First-principles data

With optB88-vdW, we obtain for L12 NiPt$_3$ (Pm$\bar{3}$m, #221) (remark: doubtful) a net magnetic moment μ of 0.3 μ_B/atom.

With r²SCAN, we obtain for ordered Ru$_2$Si$_{0.25}$Ge$_{0.75}$ (P$\bar{6}$m2, #187) a net magnetic moment μ of 0.4 μ_B/atom.

Calculations on Fe$_5$Co$_4$Pt (P4/mmm, #123) with PBEsol yield a net magnetic moment μ of 2.1 μ_B/atom.

Calculations on Mn2IrCoGe2 (P-6m2) with AM05 yield a net magnetic moment μ of 1.0 μ_B/atom.

With LDA (VWN), we obtain for AuMn$_2$TiO$_4$ (Pmmm, #47) a net magnetic moment μ of 1.2 μ_B/atom.

Calculations on Sr$_2$TiRuO$_6$ (P4/mmm, #123) (-2.4% equibiaxial strain in (100)) with r²SCAN yield a net magnetic moment μ of 0.2 μ_B/atom.

Calculations on CsNaMnH$_6$ (F$\bar{4}$3m, #216) with HSE06 yield a net magnetic moment μ of 0.3 μ_B/atom.

With LDA, we obtain for Fe2CoNi (P4/mmm) (+1% biaxial strain in the (001) plane) a net magnetic moment μ of 1.2 μ_B/atom.